## Na₄Ba₃SrH₁₂ [Pm]
DFT (r2SCAN) results
hydrostatic piezoelectric coefficient: 2.8 pC/N
largest piezoelectric shear coefficient: 18.5 pC/N
largest coupling of a shear thickness vibration: 2.2 %

## CsLi3Cl4 [I-4m2]
DFT (r2SCAN) results
hydrostatic piezoelectric coefficient: 0.0 pC/N
largest piezoelectric shear coefficient: 11.6 pC/N
largest coupling of a shear thickness vibration: 3.2 %

## Na₂SiO₃ [Cmc2₁]
DFT (r2SCAN) results
hydrostatic piezoelectric coefficient: 1.4 pC/N
least principal strain coefficient in a field along the polar axis: -3.1 pC/N
largest piezoelectric shear coefficient: 7.1 pC/N
largest coupling of a shear thickness vibration: 4.3 %

## InB5O8(OH)2 [C2]
DFT (r2SCAN) results
hydrostatic piezoelectric coefficient: 3.4 pC/N
least principal strain coefficient in a field along the polar axis: -0.8 pC/N
largest piezoelectric shear coefficient: 2.9 pC/N
largest coupling of a shear thickness vibration: 1.0 %